First-principles data

When the (10-1) face of Ba2GaSnN [No. 11] is calculated with r2SCAN meta-GGA, the E_vac − EF is 3.05 eV. We ran r2SCAN+rVV10 on the (110) face of elpasolite Cs2AgSbCl6 and found that its adsorption energy of CO calculated with this run's functional is -0.527 eV and its CO bond length after adsorption is 1.132 Å.